Simulation summary

Task: estimate the HSE result for Ti3CuZn2 (space group P4/mmm) (remark: doubtful: it includes the strain energy of another functional's geometry).
Answer: formation energy -0.07 eV per atom

Task: estimate the GGA-PBEsol result for the (110) facet of orthorhombic CdHg2Te3 (space group F222) (6.0 Å slab).
Answer: electron affinity 4.35 eV

Q: What does rVV10 give for Hf on the Zr site (site 2 of 3) in trigonal Zr3S2Te4 (space group P3m1) (1 out of 12)?
A: The substitution energy is 0.25 eV.

Task: estimate the BEEF-vdW result for a thin (101)-oriented layer of BaCo2Si2 (thickness ≈ 11 Å, indices referred to the ordered cell).
Answer: work function 4.26 eV